Formula; Symmetry; Case; Functional; Remark; Formation energy per atom [eV atom⁻¹]; expt.
Ti₃SrBa₂O₉; No. 65; -; MACE-MPA-0 (machine-learned potential); -; -3.24; -
GaAgSeTe; No. 156; -; PET-OMAD-S (machine-learned potential); -; -0.14; -
Mg₄Se₃S; No. 221; -; PET-OMat-S (machine-learned potential); -; -1.27; -
Sb₄Se₃Te₃; No. 12; two-dimensional (2D) nanosheet, 1-layer slab; LDA; doubtful: it includes the strain energy of another functional's geometry; -0.12; -
Al₂ScInO₆; No. 14; -; r2SCAN; -; -2.87; -
Nb₈C₇N; No. 164; -; PBE; -; -0.61; -
Be3La2As4; P-6m2; -; MACE-MPA-0 (machine-learned potential); -; -0.60; -
orthorhombic germanium monosulfide; -; -; LDA; doubtful: it includes the strain energy of another functional's geometry; -0.43; formation enthalpy = -69 kJ/mol (298 K)
Al₅GaSbAs₅; No. 6; -; PBEsol; -; -0.34; -
NbTaAsP; No. 44; -; PBE; doubtful: it includes the strain energy of another functional's geometry; -0.78; -
Y₂PBr₃; No. 123; -; PBEsol; -; -1.58; -
AlInAsSb; No. 160; -; SevenNet-l3i5 (machine-learned potential); -; -0.24; -